Computed values

crystal; symmetry; theory; number of interstitial electrons per formula unit
cubic Sc₄MgNi; F-43m; r2SCAN meta-GGA; 0.56
NbBe12; I4/mmm; r2SCAN meta-GGA; 11.88
MgZr4Zn; P4/mmm; r2SCAN meta-GGA; 0.27
tetragonal SrRuB; P4/nmm; r²SCAN+rVV10; 0.20
orthorhombic Sc₁₄HfNb; Amm2; r2SCAN meta-GGA; 1.00
rhombohedral Ca₃SeF₃; R-3; r2SCAN meta-GGA; 0.46
Y3Fe6Al2; Im-3m; r2SCAN meta-GGA; 0.28
monoclinic Ba₅P₂; C2/c; r²SCAN+rVV10; 0.07